Computed values

- lithium manganese rhodium fluoride (LiMnRhF6) in P42nm: PBE+U formation energy -2.56 eV/atom
- zircon-type BNbO4, under +4.5% shear between [110] and [001]: PBEsol (remark: doubtful) mean electron effective mass 6.71 m_e